Simulation summary

Formula	Space group	Theory	Remark	Result
InSbSe	Cm	r2SCAN and r2SCAN+rVV10	signs depend on the cell's orientation	linear EO (Pockels) coefficient r33 -3.48 pm/V; linear EO (Pockels) coefficient r11 -3.14 pm/V; linear EO (Pockels) coefficient r13 -2.68 pm/V; linear EO (Pockels) coefficient r31 -2.66 pm/V; linear EO (Pockels) coefficient r51 -2.41 pm/V; linear EO (Pockels) coefficient r53 -1.48 pm/V
Al₂Mg₂SrN₄	Cm	r2SCAN meta-GGA	signs depend on the cell's orientation	linear EO (Pockels) coefficient r33 0.68 pm/V; linear EO (Pockels) coefficient r13 0.56 pm/V; linear EO (Pockels) coefficient r23 0.32 pm/V; linear EO (Pockels) coefficient r42 0.07 pm/V
AlInCu₂SeS₃	P1	r2SCAN meta-GGA	signs depend on the cell's orientation	linear EO (Pockels) coefficient r51 -0.92 pm/V; linear EO (Pockels) coefficient r43 0.78 pm/V; linear EO (Pockels) coefficient r13 -0.72 pm/V; linear EO (Pockels) coefficient r32 0.56 pm/V; linear EO (Pockels) coefficient r33 0.48 pm/V; linear EO (Pockels) coefficient r61 0.39 pm/V
Mg(IO3)2	P21	r2SCAN meta-GGA	signs depend on the cell's orientation	linear EO (Pockels) coefficient r41 -0.76 pm/V; linear EO (Pockels) coefficient r52 0.01 pm/V